compound, symmetry, system, functional, remark, result
Pt₂PdTe₆(10-10) surface, #162, thickness t = 12.1 Å, DFT (PBEsol), -, density of states within about 0.2 eV of the Fermi level 0.486 states/eV per atom
CrB-type HfAl, -, -, DFT (LDA), -, density of states within about 0.2 eV of the Fermi level 0.604 states/eV per atom; mean Fermi velocity 4.494 10⁵ m/s
TiVAs, P4/nmm, "(100) surface, 8.9 Å film", DFT (LDA), -, density of states within about 0.2 eV of the Fermi level 0.932 states/eV per atom
BaNiCu₂(11-20) surface, #160, thickness t = 10.4 Å, DFT (PBEsol), -, density of states within about 0.2 eV of the Fermi level 0.555 states/eV per atom
MoPt₂(100) surface, #71, thickness t = 6.9 Å, vdW-DF3-opt1, -, density of states within about 0.2 eV of the Fermi level 1.117 states/eV per atom
purple plague (AuAl2), Fm-3m, -, DFT (PBEsol), -, density of states within about 0.2 eV of the Fermi level 0.305 states/eV per atom; mean Fermi velocity 10.91 10⁵ m/s
FeCo₃Ge, #63, -, DFT (r2SCAN), -, density of states within about 0.2 eV of the Fermi level 0.531 states/eV per atom; spin polarisation near the Fermi level -37.08 %; shear modulus (Hill average) 96.60 GPa; Young's modulus (Hill average) 247.8 GPa; largest spin moment on one atom 3.044 μB; Poisson's ratio (Hill average) 0.283
SbP (antimony phosphide), #2, "sheet, number of layers: 2", rVV10, -, density of states within about 0.2 eV of the Fermi level 0.145 states/eV per atom
Nb3As2P, Imm2, "(010) surface, 10.2 Å film", hybrid DFT (HSE06), -, density of states within about 0.2 eV of the Fermi level 0.368 states/eV per atom
Y3Fe2B2N3, I4/mmm, -, vdW-DF2, -, density of states within about 0.2 eV of the Fermi level 0.265 states/eV per atom; spin polarisation near the Fermi level -19.19 %; largest spin moment on one atom 1.305 μB
Rh3Pt7, -, "(100) film, about 14 Å thick ({110} on the underlying cubic axes)", hybrid DFT (HSE06), -, density of states within about 0.2 eV of the Fermi level 0.964 states/eV per atom
HfZrCN(11-20) surface, #156, thickness t = 8.0 Å, DFT (r2SCAN), -, density of states within about 0.2 eV of the Fermi level 0.332 states/eV per atom
PtNiGa(110) surface, #12, thickness t = 10.2 Å, DFT (PBEsol), -, density of states within about 0.2 eV of the Fermi level 0.614 states/eV per atom
MgScZr₂(110) surface, #99, thickness t = 11.1 Å, DFT (r2SCAN), -, density of states within about 0.2 eV of the Fermi level 1.465 states/eV per atom
TiNiAl₂, -, "(001) film, about 12 Å thick, orientation given in the ordered crystal's axes, with silver in place of the outermost aluminum", optB86b-vdW, -, density of states within about 0.2 eV of the Fermi level 0.624 states/eV per atom
Cu₃Sn, #194, -, DFT (PBEsol), -, density of states within about 0.2 eV of the Fermi level 0.258 states/eV per atom
Mg₂Ni₃As(10-10) surface, #194, thickness t = 12.9 Å, HSEsol, -, density of states within about 0.2 eV of the Fermi level 0.407 states/eV per atom
CaCuSn, P-62m, -, optB88-vdW, -, density of states within about 0.2 eV of the Fermi level 0.436 states/eV per atom
BaCu₂Al(10-10) surface, #166, thickness t = 3.7 Å, DFT (LDA), -, density of states within about 0.2 eV of the Fermi level 0.608 states/eV per atom
Fe3As, P63/mmc, "(10-10) surface, 4.3 Å film", DFT (LDA), -, density of states within about 0.2 eV of the Fermi level 0.985 states/eV per atom; spin polarisation near the Fermi level -7.05 %; largest spin moment on one atom 2.401 μB
Ti2TaMn, P4/mmm, "(110) surface, 16.8 Å film", optB88-vdW, -, density of states within about 0.2 eV of the Fermi level 0.967 states/eV per atom
Ni2SeTe2, P-1, "(001) surface, 14.9 Å film", DFT (PBEsol), -, density of states within about 0.2 eV of the Fermi level 0.645 states/eV per atom
Mg₈In₃(100) surface, #12, thickness t = 9.6 Å, TM, doubtful, density of states within about 0.2 eV of the Fermi level 0.556 states/eV per atom
MnNi₂Cu, #139, -, DFT (r2SCAN), -, density of states within about 0.2 eV of the Fermi level 0.524 states/eV per atom; mean Fermi velocity 4.319 10⁵ m/s; spin polarisation near the Fermi level -24.16 %; largest spin moment on one atom 3.646 μB